With HSE, we obtain for Nb3B2 (P4/mbm) a formation energy of -0.79 eV per atom.
With vdW-DF3-opt2, we obtain for hexagonal niobium diboride a density of states within about 0.2 eV of the Fermi level of 0.356 states/eV per atom and a mean Fermi velocity of 8.032 10⁵ m/s.
Calculations on NaLaRuH6 (F-43m) with GGA-PBEsol yield a static dielectric constant of 12.2.
With HSE, we obtain for monoclinic NaH₂N (P2₁/m) a computed smallest direct gap of 3.499 eV.
With MS-PBEl, we obtain for orthorhombic BaMnN₃ (Cmcm) a volume of 15.0 Å³ per atom.
Calculations on GaAlN2 (P4/nmm) (at 5 GPa) with HSE yield a computed smallest direct gap of 3.842 eV.
With optB86b-vdW, we obtain for Ti3MoWAl (I4/mmm) a computed band gap of 0.00 eV.
With GGA-PBEsol, we obtain for monoclinic TiMoC (Cm) a lowest optical phonon at the zone centre (negative if imaginary) of 160.0 cm⁻¹, an electron-phonon coupling constant λ of 0.328 and an electrons' mean free path at 300 K of 3.801 nm.
Calculations on GaInPSb (I212121) with M05-2X yield a computed band gap of 2.50 eV.
Calculations on SrBeSbH (P3m1) with PET-OMAD-S (machine-learned potential) yield a volume of 18.4 Å³ per atom.
With MACE-MPA-0 (machine-learned potential), we obtain for rhombohedral Lu₂Sc₃In₂N₇ (R3m) a shear modulus (Hill average) of 124.6 GPa, a Young's modulus (Hill average) of 304.3 GPa, an elastic constant C11 of 390.3 GPa, an elastic constant C12 of 109.6 GPa, an elastic constant C13 of 84.42 GPa and an elastic constant C33 of 314.6 GPa.
With GGA-PBEsol, we obtain for Sc2InN3 (P-3m1) (-3.6% biaxial strain in the (0001) plane, other dimensions held) a computed band gap of 0.72 eV.
Calculations on orthorhombic Ti₂WMoS₂Se₆ (Pmm2) with r2SCAN+D3(BJ) yield a lowest optical phonon at the zone centre (negative if imaginary) of 22.34 cm⁻¹.
Calculations on orthorhombic AgAlSeTe (I2₁2₁2₁) with r²SCAN yield a lowest optical phonon at the zone centre (negative if imaginary) of 25.55 cm⁻¹, a mean electronic relative permittivity of 6.847 and a long-wavelength refractive index (mean over directions) of 2.617.
With r²SCAN, we obtain for tetragonal Mg₂Ti₂Au₂AgZn (P-4m2) a density of states within about 0.2 eV of the Fermi level of 0.373 states/eV per atom.
With LDA, we obtain for tetragonal NbCo₃Al₂ (P4/mmm) a density of states within about 0.2 eV of the Fermi level of 0.517 states/eV per atom, a shear modulus (Hill average) of 117.2 GPa, a Young's modulus (Hill average) of 298.5 GPa, an elastic constant C11 of 365.1 GPa, an elastic constant C12 of 134.4 GPa and an elastic constant C13 of 159.0 GPa.